{"compound": "Rh(acac)(CO)₂ adsorbed on Si-precovered Rh(211) (4.5 Si/nm²)", "system": "1.78 nm² cell, acac: acetylacetonate", "method": "rev-vdW-DF2", "remark": "this method missed its lab check on clean surfaces; an adsorbed state may be short-lived", "change in E_ads with respect to the pristine surface (positive = less strongly bound) [eV]": 0.54}
{"compound": "CH3O adsorbed on Mo(110) precovered with 2.3 (EtCp) per nm²", "system": "1.75 nm² cell", "method": "RPBE//rev-vdW-DF2", "remark": "the same calculation in rev-vdW-DF2 missed its lab check on clean surfaces; the clean surface's cell may differ in width", "change in E_ads with respect to the pristine surface (positive = less strongly bound) [eV]": 0.78}
{"compound": "CH₃CH₂OH adsorbed on the (111) face of iridium after preadsorption of 1.9 C5H4CH3 groups per nm²", "system": "1.61 nm² cell", "method": "RPBE//rev-vdW-DF2", "remark": "the same calculation in rev-vdW-DF2 missed its lab check on clean surfaces; the clean surface's cell may differ in width; it binds differently on the clean surface", "change in E_ads with respect to the pristine surface (positive = less strongly bound) [eV]": 0.31}
{"compound": "CH₃CH₂O adsorbate on Ru(0001) predosed with 1.3 dmpd per square nanometre", "system": "1.59 nm² cell, dmpd: 2,4-dimethylpentadienyl", "method": "optB88-vdW//rev-vdW-DF2", "remark": "the same calculation in rev-vdW-DF2 missed its lab check on clean surfaces; the clean surface's cell may differ in width", "change in E_ads with respect to the pristine surface (positive = less strongly bound) [eV]": 0.15}
{"compound": "SiH2Cl adsorbed on Co/Si-terminated CoSi(100) precovered with 3.2 Me-amd per nm²", "system": "1.56 nm² cell, Me-amd: N,N'-dimethylacetamidinate", "method": "RPBE//rev-vdW-DF2", "remark": "the same calculation in rev-vdW-DF2 missed its lab check on clean surfaces; the layer has a lower arrangement that the search missed; the clean surface's cell may differ in width", "change in E_ads with respect to the pristine surface (positive = less strongly bound) [eV]": 1.24}
{"compound": "Sc(N(CH3)2)3 adsorbed on Al/Sc-terminated Al3Sc(111) precovered with 6.9 CH3 per nm²", "system": "2.03 nm² cell", "method": "r²SCAN+rVV10//rev-vdW-DF2", "remark": "the same calculation in rev-vdW-DF2 missed its lab check on clean surfaces; it binds differently on the clean surface", "change in E_ads with respect to the pristine surface (positive = less strongly bound) [eV]": 1.63}
{"compound": "CoCl* on Al/Co-terminated CoAl(110) precovered with 6.6 H*/nm²", "system": "0.91 nm² cell", "method": "r²SCAN+rVV10//rev-vdW-DF2", "remark": "the same calculation in rev-vdW-DF2 missed its lab check on clean surfaces; the energy of spin polarization is rev-vdW-DF2's; the program warned about an electronic state; the slab's lower magnetic state isn't used", "change in E_ads with respect to the pristine surface (positive = less strongly bound) [eV]": 0.12}
{"compound": "SiH₃Cl/CoSi₂(111) (Si-terminated) with 4.0 Cp/nm² preadsorbed", "system": "1.49 nm² cell", "method": "optB88-vdW//rev-vdW-DF2", "remark": "the same calculation in rev-vdW-DF2 missed its lab check on clean surfaces; the layer has a lower arrangement that the search missed; the clean surface's cell may differ in width", "change in E_ads with respect to the pristine surface (positive = less strongly bound) [eV]": -0.14}
{"compound": "RhF6 adsorbed on Si-terminated MnP-type RhSi(011) (axes b < a < c) precovered with 7.6 I per nm²", "system": "1.58 nm² cell", "method": "RPBE//rev-vdW-DF2", "remark": "the same calculation in rev-vdW-DF2 missed its lab check on clean surfaces; the layer rearranges into a higher form than its reference, and a lower one may exist; it may split as it lands", "change in E_ads with respect to the pristine surface (positive = less strongly bound) [eV]": 2.93}
{"compound": "SiH3Cl adsorbed on Si-terminated TaSi2(10-12) precovered with 9.2 Cl per nm²", "system": "1.53 nm² cell", "method": "optB88-vdW//rev-vdW-DF2", "remark": "the same calculation in rev-vdW-DF2 missed its lab check on clean surfaces; the surface itself rearranges; the layer rearranges into a lower form than its reference; it may split as it lands; may include a further rebuilding of the surface; the layer is metastable; it binds differently on the clean surface", "change in E_ads with respect to the pristine surface (positive = less strongly bound) [eV]": 0.45}
{"compound": "SiHI2 adsorbed on Si-terminated NbSi2(10-12) precovered with 5.2 I per nm²", "system": "1.53 nm² cell", "method": "rev-vdW-DF2", "remark": "this method missed its lab check on clean surfaces; the surface itself rearranges; an adsorbed state may be short-lived", "change in E_ads with respect to the pristine surface (positive = less strongly bound) [eV]": 0.67}
{"compound": "SiH3CH3 adsorbed on Ni/Si-terminated NiSi(111) precovered with 1.9 dmap per nm²", "system": "1.54 nm² cell, dmap: 1-dimethylamino-2-propoxide", "method": "r²SCAN+rVV10//rev-vdW-DF2", "remark": "the same calculation in rev-vdW-DF2 missed its lab check on clean surfaces; an adsorbed state may be short-lived; the layer has a lower arrangement that the search missed; the clean surface's cell may differ in width", "change in E_ads with respect to the pristine surface (positive = less strongly bound) [eV]": 0.15}